First-principles data

| Formula | Case | Method | Remark | Result |
|---|---|---|---|---|
| the gas-phase silylation SiF4 + SiH2Cl2 → SiHCl2SiF3 + HF | - | transition-state theory with Eckart tunneling on ωB97M-V//ωB97X-D3(BJ) | not checked against measurements | log10 of the rate constant in cm³ molecule⁻¹ s⁻¹ (100 °C, high-pressure limit) -56.1; log10 of the rate constant in cm³ molecule⁻¹ s⁻¹ (200 °C, high-pressure limit) -47.2; log10 of the rate constant in cm³ molecule⁻¹ s⁻¹ (300 °C, high-pressure limit) -41.3; log10 of the rate constant in cm³ molecule⁻¹ s⁻¹ (400 °C, high-pressure limit) -37.1 |
| the gas-phase oxidative addition Ir(CH2CHCH2)(CO)3 + CH3CH2I → Ir(CH2CHCH2)(C2H5)I(CO)3 | - | transition-state theory with Eckart tunneling on PBE0-D3(BJ)//ωB97X-D3(BJ) | the same calculation in ωB97M-V missed its lab check on rates; may be far slower at low pressure; backside and radical paths weren't searched | log10 of the rate constant in cm³ molecule⁻¹ s⁻¹ (100 °C, high-pressure limit) -37.9; log10 of the rate constant in cm³ molecule⁻¹ s⁻¹ (200 °C, high-pressure limit) -33.0; log10 of the rate constant in cm³ molecule⁻¹ s⁻¹ (300 °C, high-pressure limit) -29.9; log10 of the rate constant in cm³ molecule⁻¹ s⁻¹ (400 °C, high-pressure limit) -27.6 |
| gas-phase conversion of MoF5 to Mo(NH2NH)F4 via protonolysis by N2H4 with release of HF | - | transition-state theory with Eckart tunneling on PBE0-D3(BJ)//ωB97X-D3(BJ) | the same calculation in ωB97M-V missed its lab check on rates; overstated, as the saddle lies below the reactants | log10 of the rate constant in cm³ molecule⁻¹ s⁻¹ (100 °C, high-pressure limit) -9.6; log10 of the rate constant in cm³ molecule⁻¹ s⁻¹ (200 °C, high-pressure limit) -10.5; log10 of the rate constant in cm³ molecule⁻¹ s⁻¹ (300 °C, high-pressure limit) -11.3; log10 of the rate constant in cm³ molecule⁻¹ s⁻¹ (400 °C, high-pressure limit) -11.8 |
| vapor-phase conversion of Co(CH2CHCH2)(CO)3 to Co((CH3)3CNH)(CO)3 by protonolysis with (CH3)3CNH2 (byproduct CH3CHCH2) | - | transition-state theory with Eckart tunneling on ωB97M-V//ωB97X-D3(BJ) | this method missed its lab check on rates; needs a change of spin, so may be far slower | log10 of the rate constant in cm³ molecule⁻¹ s⁻¹ (100 °C, triplet path, high-pressure limit) -31.6; log10 of the rate constant in cm³ molecule⁻¹ s⁻¹ (200 °C, triplet path, high-pressure limit) -28.0; log10 of the rate constant in cm³ molecule⁻¹ s⁻¹ (300 °C, triplet path, high-pressure limit) -25.6; log10 of the rate constant in cm³ molecule⁻¹ s⁻¹ (400 °C, triplet path, high-pressure limit) -23.8 |
| gas-phase formation of WH3Cl2 and SiH3Cl from WH2Cl3 and SiH4 via ligand exchange | - | transition-state theory with Eckart tunneling on r²SCAN-D4//ωB97X-D3(BJ) | not checked against measurements; a structure keeps a stray imaginary mode; strong spin-orbit coupling is left out | log10 of the rate constant in cm³ molecule⁻¹ s⁻¹ (100 °C, high-pressure limit) -22.3; log10 of the rate constant in cm³ molecule⁻¹ s⁻¹ (200 °C, high-pressure limit) -20.6; log10 of the rate constant in cm³ molecule⁻¹ s⁻¹ (300 °C, high-pressure limit) -19.4; log10 of the rate constant in cm³ molecule⁻¹ s⁻¹ (400 °C, high-pressure limit) -18.6 |
| the gas-phase protolysis SiHCl3 + HBr → SiBrCl3 + H2 | - | transition-state theory with Eckart tunneling on ωB97M-V//ωB97X-D3(BJ) | this method missed its lab check on rates | log10 of the rate constant in cm³ molecule⁻¹ s⁻¹ (100 °C, high-pressure limit) -38.2; log10 of the rate constant in cm³ molecule⁻¹ s⁻¹ (200 °C, high-pressure limit) -32.9; log10 of the rate constant in cm³ molecule⁻¹ s⁻¹ (300 °C, high-pressure limit) -29.4; log10 of the rate constant in cm³ molecule⁻¹ s⁻¹ (400 °C, high-pressure limit) -26.9 |
| gas-phase silylation Ni(dmap)2 + SiH2Cl2 → Ni(SiHCl2)(dmap) + Hdmap | Hdmap: 1-dimethylamino-2-propanol, dmap: 1-dimethylamino-2-propoxide | transition-state theory with Eckart tunneling on PW6B95-D3(BJ)//ωB97X-D3(BJ) (ωB97X-V for some structures) | not checked against measurements; needs a change of spin, so may be far slower; another path, which needs no crossing of spins, may set the rate | log10 of the rate constant in cm³ molecule⁻¹ s⁻¹ (100 °C, triplet path, high-pressure limit) -22.2; log10 of the rate constant in cm³ molecule⁻¹ s⁻¹ (200 °C, triplet path, high-pressure limit) -20.1; log10 of the rate constant in cm³ molecule⁻¹ s⁻¹ (300 °C, triplet path, high-pressure limit) -19.2; log10 of the rate constant in cm³ molecule⁻¹ s⁻¹ (400 °C, triplet path, high-pressure limit) -18.5 |
| gas-phase protolysis SiH(N(CH3)2)3 + PH3 → CH3N(CH3)SiH(PH2)N(CH3)CH3 + HN(CH3)2 | - | transition-state theory with Eckart tunneling on PBE0-D3(BJ)//ωB97X-D3(BJ) | the same calculation in ωB97M-V missed its lab check on rates | log10 of the rate constant in cm³ molecule⁻¹ s⁻¹ (100 °C, high-pressure limit) -32.4; log10 of the rate constant in cm³ molecule⁻¹ s⁻¹ (200 °C, high-pressure limit) -28.5; log10 of the rate constant in cm³ molecule⁻¹ s⁻¹ (300 °C, high-pressure limit) -25.9; log10 of the rate constant in cm³ molecule⁻¹ s⁻¹ (400 °C, high-pressure limit) -24.0 |
| gas-phase addition reaction between W((CH3)3CN)2(N(CH3)2)2 and N2H4 that gives W((CH3)3CNH)((CH3)3CN)(N(CH3)2)2(NH2NH) | - | transition-state theory with Eckart tunneling on ωB97M-V//ωB97X-D3(BJ) | not checked against measurements; may be far slower at low pressure | log10 of the rate constant in cm³ molecule⁻¹ s⁻¹ (100 °C, high-pressure limit) -26.7; log10 of the rate constant in cm³ molecule⁻¹ s⁻¹ (200 °C, high-pressure limit) -24.5; log10 of the rate constant in cm³ molecule⁻¹ s⁻¹ (300 °C, high-pressure limit) -23.0; log10 of the rate constant in cm³ molecule⁻¹ s⁻¹ (400 °C, high-pressure limit) -21.8 |
| the gas-phase ligand exchange SiF3CH2CH3 + Zn(C2H5)2 → SiF2(CH2CH3)2 + Zn(C2H5)F | - | transition-state theory with Eckart tunneling on PW6B95-D3(BJ)//ωB97X-D3(BJ) | not checked against measurements | log10 of the rate constant in cm³ molecule⁻¹ s⁻¹ (100 °C, high-pressure limit) -29.6; log10 of the rate constant in cm³ molecule⁻¹ s⁻¹ (200 °C, high-pressure limit) -26.7; log10 of the rate constant in cm³ molecule⁻¹ s⁻¹ (300 °C, high-pressure limit) -24.8; log10 of the rate constant in cm³ molecule⁻¹ s⁻¹ (400 °C, high-pressure limit) -23.5 |
| protolytic ligand exchange Co(acac)2 + HI → Co(acac)I + Hacac in the gas phase | Hacac: acetylacetone (enol), acac: acetylacetonate | transition-state theory with Eckart tunneling on ωB97M-V//ωB97X-D3(BJ) | this method missed its lab check on rates; overstated, as the saddle lies below the reactants | log10 of the rate constant in cm³ molecule⁻¹ s⁻¹ (100 °C, high-pressure limit) -12.9; log10 of the rate constant in cm³ molecule⁻¹ s⁻¹ (200 °C, high-pressure limit) -13.0; log10 of the rate constant in cm³ molecule⁻¹ s⁻¹ (300 °C, high-pressure limit) -13.0; log10 of the rate constant in cm³ molecule⁻¹ s⁻¹ (400 °C, high-pressure limit) -13.0 |
| the gas-phase ligand exchange Rh(C2H5)2Cl + Zn(C2H5)2 → Rh(C2H5)3 + Zn(C2H5)Cl | - | transition-state theory with Eckart tunneling on r²SCAN-D4//ωB97X-D3(BJ) | not checked against measurements; overstated, as the saddle lies below the reactants | log10 of the rate constant in cm³ molecule⁻¹ s⁻¹ (100 °C, high-pressure limit) -9.6; log10 of the rate constant in cm³ molecule⁻¹ s⁻¹ (200 °C, high-pressure limit) -9.9; log10 of the rate constant in cm³ molecule⁻¹ s⁻¹ (300 °C, high-pressure limit) -10.9; log10 of the rate constant in cm³ molecule⁻¹ s⁻¹ (400 °C, high-pressure limit) -11.7 |
| gas-phase protolysis Pt(MeCp)(CH3)3 + (CH3)2NNH2 → Pt(CH3N(CH3)NH)(MeCp)(CH3)2 + CH4 | - | transition-state theory with Eckart tunneling on ωB97M-V//ωB97X-D3(BJ) | this method missed its lab check on rates | log10 of the rate constant in cm³ molecule⁻¹ s⁻¹ (100 °C, high-pressure limit) -43.1; log10 of the rate constant in cm³ molecule⁻¹ s⁻¹ (200 °C, high-pressure limit) -37.7; log10 of the rate constant in cm³ molecule⁻¹ s⁻¹ (300 °C, high-pressure limit) -33.9; log10 of the rate constant in cm³ molecule⁻¹ s⁻¹ (400 °C, high-pressure limit) -31.3 |
| gas-phase formation of Ga(CH3)2F and SiF3CH3 from Ga(CH3)3 and SiF4 via ligand exchange | - | transition-state theory with Eckart tunneling on CCSD(T)//ωB97X-D3(BJ) | not checked against measurements; its basis overbinds saddles with such heavy atoms, so the barrier is probably too low | log10 of the rate constant in cm³ molecule⁻¹ s⁻¹ (100 °C, high-pressure limit) -27.2; log10 of the rate constant in cm³ molecule⁻¹ s⁻¹ (200 °C, high-pressure limit) -24.5; log10 of the rate constant in cm³ molecule⁻¹ s⁻¹ (300 °C, high-pressure limit) -22.7; log10 of the rate constant in cm³ molecule⁻¹ s⁻¹ (400 °C, high-pressure limit) -21.4 |
| gas-phase protolysis TaH3Cp2 + CH3OH → TaH3(CH3O)Cp + CpH | - | transition-state theory with Eckart tunneling on r²SCAN-D4//ωB97X-D3(BJ) | the same calculation in ωB97M-V missed its lab check on rates | log10 of the rate constant in cm³ molecule⁻¹ s⁻¹ (100 °C, high-pressure limit) -29.4; log10 of the rate constant in cm³ molecule⁻¹ s⁻¹ (200 °C, high-pressure limit) -26.1; log10 of the rate constant in cm³ molecule⁻¹ s⁻¹ (300 °C, high-pressure limit) -23.9; log10 of the rate constant in cm³ molecule⁻¹ s⁻¹ (400 °C, high-pressure limit) -22.4 |
| the gas-phase ligand exchange SiHCl(CH3)2 + AlH3 → SiH2ClCH3 + AlH2(CH3) | - | transition-state theory with Eckart tunneling on PW6B95-D3(BJ)//ωB97X-D3(BJ) | not checked against measurements | log10 of the rate constant in cm³ molecule⁻¹ s⁻¹ (100 °C, high-pressure limit) -24.4; log10 of the rate constant in cm³ molecule⁻¹ s⁻¹ (200 °C, high-pressure limit) -22.2; log10 of the rate constant in cm³ molecule⁻¹ s⁻¹ (300 °C, high-pressure limit) -20.8; log10 of the rate constant in cm³ molecule⁻¹ s⁻¹ (400 °C, high-pressure limit) -19.8 |
| the gas-phase ligand exchange NbH3Cp2 + AlH3 → NbH4Cp + AlH2Cp | - | transition-state theory with Eckart tunneling on ωB97M-V//ωB97X-D3(BJ) | not checked against measurements; in ωB97M-V at 300 °C it's limited by the products' separation, so only an upper bound | log10 of the rate constant in cm³ molecule⁻¹ s⁻¹ (100 °C, high-pressure limit) -36.6; log10 of the rate constant in cm³ molecule⁻¹ s⁻¹ (200 °C, high-pressure limit) -30.1; log10 of the rate constant in cm³ molecule⁻¹ s⁻¹ (300 °C, high-pressure limit) -25.7; log10 of the rate constant in cm³ molecule⁻¹ s⁻¹ (400 °C, high-pressure limit) -22.7 |
| gas-phase ligand exchange AlH(CH3CH(CH3)O)(CH3) + SiH4 → AlH2(CH3CH(CH3)O) + SiH3CH3 | - | transition-state theory with Eckart tunneling on ωB97M-V//ωB97X-D3(BJ) | not checked against measurements | log10 of the rate constant in cm³ molecule⁻¹ s⁻¹ (100 °C, high-pressure limit) -30.2; log10 of the rate constant in cm³ molecule⁻¹ s⁻¹ (200 °C, high-pressure limit) -26.8; log10 of the rate constant in cm³ molecule⁻¹ s⁻¹ (300 °C, high-pressure limit) -24.6; log10 of the rate constant in cm³ molecule⁻¹ s⁻¹ (400 °C, high-pressure limit) -23.0 |
| the gas-phase ligand exchange TaHF4 + SiH4 → TaH2F3 + SiH3F | - | transition-state theory with Eckart tunneling on CCSD(T)//ωB97X-D3(BJ) | not checked against measurements; its basis overbinds saddles with such heavy atoms, so the barrier is probably too low | log10 of the rate constant in cm³ molecule⁻¹ s⁻¹ (100 °C, high-pressure limit) -24.9; log10 of the rate constant in cm³ molecule⁻¹ s⁻¹ (200 °C, high-pressure limit) -22.4; log10 of the rate constant in cm³ molecule⁻¹ s⁻¹ (300 °C, high-pressure limit) -20.8; log10 of the rate constant in cm³ molecule⁻¹ s⁻¹ (400 °C, high-pressure limit) -19.7 |
| the gas-phase ligand exchange Ti(CH3)Cl3 + SiH(CH3)3 → TiH(CH3)Cl2 + SiCl(CH3)3 | - | transition-state theory with Eckart tunneling on PW6B95-D3(BJ)//ωB97X-D3(BJ) | not checked against measurements | log10 of the rate constant in cm³ molecule⁻¹ s⁻¹ (100 °C, high-pressure limit) -28.7; log10 of the rate constant in cm³ molecule⁻¹ s⁻¹ (200 °C, high-pressure limit) -25.9; log10 of the rate constant in cm³ molecule⁻¹ s⁻¹ (300 °C, high-pressure limit) -24.0; log10 of the rate constant in cm³ molecule⁻¹ s⁻¹ (400 °C, high-pressure limit) -22.7 |
| the gas-phase oxidative addition Cu(hfac) + CH3CH2I → Cu(C2H5)(hfac)I | hfac: hexafluoroacetylacetonate | transition-state theory with Eckart tunneling on r²SCAN-D4//ωB97X-D3(BJ) | the same calculation in ωB97M-V missed its lab check on rates; overstated, as the saddle lies below the reactants; may be far slower at low pressure; backside and radical paths weren't searched | log10 of the rate constant in cm³ molecule⁻¹ s⁻¹ (100 °C, high-pressure limit) -9.7; log10 of the rate constant in cm³ molecule⁻¹ s⁻¹ (200 °C, high-pressure limit) -9.6; log10 of the rate constant in cm³ molecule⁻¹ s⁻¹ (300 °C, high-pressure limit) -9.6; log10 of the rate constant in cm³ molecule⁻¹ s⁻¹ (400 °C, high-pressure limit) -9.5 |
| the gas-phase protolysis SiCl4 + HBr → SiBrCl3 + HCl | - | transition-state theory with Eckart tunneling on PBE0-D3(BJ)//ωB97X-D3(BJ) | the same calculation in ωB97M-V missed its lab check on rates | log10 of the rate constant in cm³ molecule⁻¹ s⁻¹ (100 °C, high-pressure limit) -34.5; log10 of the rate constant in cm³ molecule⁻¹ s⁻¹ (200 °C, high-pressure limit) -29.9; log10 of the rate constant in cm³ molecule⁻¹ s⁻¹ (300 °C, high-pressure limit) -26.8; log10 of the rate constant in cm³ molecule⁻¹ s⁻¹ (400 °C, high-pressure limit) -24.7 |
| the gas-phase abstraction SiH3N(CH3)2 + CF3 → SiH2N(CH3)2 + CHF3 | - | transition-state theory with Eckart tunneling on ωB97M-V//ωB97X-D3(BJ) | - | log10 of the rate constant in cm³ molecule⁻¹ s⁻¹ (100 °C, high-pressure limit) -15.4; log10 of the rate constant in cm³ molecule⁻¹ s⁻¹ (200 °C, high-pressure limit) -15.1; log10 of the rate constant in cm³ molecule⁻¹ s⁻¹ (300 °C, high-pressure limit) -14.9; log10 of the rate constant in cm³ molecule⁻¹ s⁻¹ (400 °C, high-pressure limit) -14.7 |
| gas-phase abstraction Si(CH3)3(N(CH3)2) + CF3 → Si(CH3)3(N(CH2)(CH3)) + CHF3 | - | transition-state theory with Eckart tunneling on ωB97M-V//ωB97X-D3(BJ) | - | log10 of the rate constant in cm³ molecule⁻¹ s⁻¹ (100 °C, high-pressure limit) -15.8; log10 of the rate constant in cm³ molecule⁻¹ s⁻¹ (200 °C, high-pressure limit) -15.6; log10 of the rate constant in cm³ molecule⁻¹ s⁻¹ (300 °C, high-pressure limit) -15.4; log10 of the rate constant in cm³ molecule⁻¹ s⁻¹ (400 °C, high-pressure limit) -15.2 |